First-principles data

formula; symmetry; theory; result
Bi2SbSe3; #164; r2SCAN+rVV10; "width of the spectral range with hyperbolic behavior 0.00 eV; localised surface plasmon Q factor (−ε_1/ε_2) for 633 nm light 0.00"
Bi4Pb3Ba; #123; r2SCAN+rVV10; "width of the spectral range with hyperbolic behavior 0.00 eV; chroma C* 3; lightness in CIE L*a*b* colour space 87; red–green coordinate a* -2; b* color value (+ yellow, − blue) 2; minimum plasma frequency over polarization directions 4.45 eV"
Pt2SrP; #180; DFT-r2SCAN; "width of the spectral range with hyperbolic behavior 0.00 eV; chroma C* 6; lightness in CIE L*a*b* colour space 75; red–green coordinate a* 2; b* color value (+ yellow, − blue) 5; minimum plasma frequency over polarization directions 2.47 eV"
In4PdSr; #63; DFT-r2SCAN; "width of the spectral range with hyperbolic behavior 0.00 eV; chroma C* 4; lightness in CIE L*a*b* colour space 87; red–green coordinate a* 1; b* color value (+ yellow, − blue) 4; minimum plasma frequency over polarization directions 4.23 eV"
Pd7ScSr2P3; #119; DFT-r2SCAN; "width of the spectral range with hyperbolic behavior 0.18 eV; chroma C* 11; lightness in CIE L*a*b* colour space 77; red–green coordinate a* 0.00; b* color value (+ yellow, − blue) 11; minimum plasma frequency over polarization directions 1.25 eV"
HfBr; #166; DFT-r2SCAN; "width of the spectral range with hyperbolic behavior 0.00 eV; chroma C* 8; lightness in CIE L*a*b* colour space 64; red–green coordinate a* 0.00; b* color value (+ yellow, − blue) -8; integrated solar absorptance A_sol of an optically flat surface 68 %"
Hf3ZrPb2C2; P3m1; DFT-r2SCAN; "width of the spectral range with hyperbolic behavior 0.00 eV; chroma C* 1; lightness in CIE L*a*b* colour space 76; red–green coordinate a* -1; b* color value (+ yellow, − blue) 0.00; minimum plasma frequency over polarization directions 2.48 eV"
CdGa4Bi4S; R3m; r2SCAN+rVV10; "width of the spectral range with hyperbolic behavior 0.00 eV; chroma C* 6; lightness in CIE L*a*b* colour space 68; red–green coordinate a* 6; b* color value (+ yellow, − blue) 0.00; integrated solar absorptance A_sol of an optically flat surface 57 %"
Ru3ThSi2; #191; DFT-r2SCAN; "width of the spectral range with hyperbolic behavior 0.00 eV; chroma C* 7; lightness in CIE L*a*b* colour space 77; red–green coordinate a* 3; b* color value (+ yellow, − blue) 6; minimum plasma frequency over polarization directions 2.59 eV"
ScCsCl3; #194; r2SCAN+rVV10; width of the spectral range with hyperbolic behavior 1.40 eV
Mg2CdIn; I4/mmm; DFT-r2SCAN; "width of the spectral range with hyperbolic behavior 0.00 eV; chroma C* 2; lightness in CIE L*a*b* colour space 93; red–green coordinate a* -1; b* color value (+ yellow, − blue) -2; minimum plasma frequency over polarization directions 7.51 eV"
MgCu2-type Ni2Y; -; DFT-r2SCAN; "width of the spectral range with hyperbolic behavior 0.00 eV; chroma C* 8; lightness in CIE L*a*b* colour space 83; red–green coordinate a* -1; b* color value (+ yellow, − blue) 8; minimum plasma frequency over polarization directions 3.02 eV"
Cu2ScSi2; #139; DFT-r2SCAN; "width of the spectral range with hyperbolic behavior 0.00 eV; chroma C* 2; lightness in CIE L*a*b* colour space 77; red–green coordinate a* 1; b* color value (+ yellow, − blue) 2; minimum plasma frequency over polarization directions 4.21 eV"
Mg2YS3; #12; DFT-r2SCAN; "width of the spectral range with hyperbolic behavior 0.00 eV; chroma C* 6; lightness in CIE L*a*b* colour space 42; red–green coordinate a* 4; b* color value (+ yellow, − blue) 5; minimum plasma frequency over polarization directions 2.56 eV"
MgTiPd2; Fm-3m; DFT-r2SCAN; "width of the spectral range with hyperbolic behavior 0.00 eV; chroma C* 4; lightness in CIE L*a*b* colour space 75; red–green coordinate a* -4; b* color value (+ yellow, − blue) 0.00; minimum plasma frequency over polarization directions 4.91 eV"
Sc2PbC; P63/mmc; DFT-r2SCAN; "width of the spectral range with hyperbolic behavior 0.46 eV; chroma C* 12; lightness in CIE L*a*b* colour space 78; red–green coordinate a* -3; b* color value (+ yellow, − blue) 12; minimum plasma frequency over polarization directions 1.57 eV"
Al6SrSi4; #167; DFT-r2SCAN; "width of the spectral range with hyperbolic behavior 0.00 eV; chroma C* 1; lightness in CIE L*a*b* colour space 92; red–green coordinate a* -1; b* color value (+ yellow, − blue) 1; minimum plasma frequency over polarization directions 4.05 eV"
AlRhSi; #62; DFT-r2SCAN; "width of the spectral range with hyperbolic behavior 0.00 eV; chroma C* 3; lightness in CIE L*a*b* colour space 71; red–green coordinate a* -1; b* color value (+ yellow, − blue) -3; minimum plasma frequency over polarization directions 2.75 eV"
TaScC2; #166; DFT-r2SCAN; "width of the spectral range with hyperbolic behavior 0.00 eV; chroma C* 3; lightness in CIE L*a*b* colour space 72; red–green coordinate a* 0.00; b* color value (+ yellow, − blue) 3; minimum plasma frequency over polarization directions 3.56 eV"
Hg4I; #191; r2SCAN+rVV10; "width of the spectral range with hyperbolic behavior 1.04 eV; chroma C* 3; lightness in CIE L*a*b* colour space 74; red–green coordinate a* 0.00; b* color value (+ yellow, − blue) 3; minimum plasma frequency over polarization directions 1.49 eV"
Ni2CaSi2; #139; DFT-r2SCAN; "width of the spectral range with hyperbolic behavior 0.00 eV; lightness in CIE L*a*b* colour space 72; minimum plasma frequency over polarization directions 5.46 eV"
AlLi2Ge3; #115; DFT-r2SCAN; "width of the spectral range with hyperbolic behavior 0.00 eV; chroma C* 3; lightness in CIE L*a*b* colour space 74; red–green coordinate a* 1; b* color value (+ yellow, − blue) -3; minimum plasma frequency over polarization directions 2.89 eV"
HgBaLi12; #226; DFT-r2SCAN; "width of the spectral range with hyperbolic behavior 0.00 eV; polarization contrast in reflectance at 555 nm 0 points; middle principal plasma frequency normalised by the highest 1"
PtPoI; #131; r2SCAN+rVV10; "width of the spectral range with hyperbolic behavior 1.48 eV; chroma C* 11; lightness in CIE L*a*b* colour space 75; red–green coordinate a* 4; b* color value (+ yellow, − blue) 10; minimum plasma frequency over polarization directions 1.47 eV"
Au2GaAl3; R3m; DFT-r2SCAN; "width of the spectral range with hyperbolic behavior 0.00 eV; chroma C* 22; lightness in CIE L*a*b* colour space 66; red–green coordinate a* 22; b* color value (+ yellow, − blue) -4; minimum plasma frequency over polarization directions 7.50 eV"
CaPd3P; P4/nmm; DFT-r2SCAN; "width of the spectral range with hyperbolic behavior 0.00 eV; chroma C* 3; lightness in CIE L*a*b* colour space 77; red–green coordinate a* -3; b* color value (+ yellow, − blue) 1; minimum plasma frequency over polarization directions 3.35 eV"
AgCu5BaP2; #123; r2SCAN+rVV10; "width of the spectral range with hyperbolic behavior 0.00 eV; chroma C* 9; lightness in CIE L*a*b* colour space 74; red–green coordinate a* -3; b* color value (+ yellow, − blue) 8; minimum plasma frequency over polarization directions 3.75 eV"
Ga4Pt4K; #97; DFT-r2SCAN; "width of the spectral range with hyperbolic behavior 0.00 eV; chroma C* 7; lightness in CIE L*a*b* colour space 73; red–green coordinate a* 1; b* color value (+ yellow, − blue) 7; minimum plasma frequency over polarization directions 4.27 eV"
alpha-MoSi2; I4/mmm; r2SCAN+rVV10; "width of the spectral range with hyperbolic behavior 0.00 eV; chroma C* 6; lightness in CIE L*a*b* colour space 74; red–green coordinate a* 0.00; b* color value (+ yellow, − blue) -6; minimum plasma frequency over polarization directions 2.16 eV"
Nb3B5; #189; DFT-r2SCAN; "width of the spectral range with hyperbolic behavior 0.00 eV; chroma C* 2; lightness in CIE L*a*b* colour space 77; red–green coordinate a* 2; b* color value (+ yellow, − blue) 0.00; minimum plasma frequency over polarization directions 3.13 eV"
CuSr; #194; DFT-r2SCAN; "width of the spectral range with hyperbolic behavior 0.00 eV; chroma C* 19; lightness in CIE L*a*b* colour space 84; red–green coordinate a* 1; b* color value (+ yellow, − blue) 19; minimum plasma frequency over polarization directions 3.90 eV"
Pd3S8; #148; DFT-r2SCAN; "width of the spectral range with hyperbolic behavior 0.00 eV; chroma C* 22; lightness in CIE L*a*b* colour space 63; red–green coordinate a* 16; b* color value (+ yellow, − blue) 15; minimum plasma frequency over polarization directions 3.58 eV"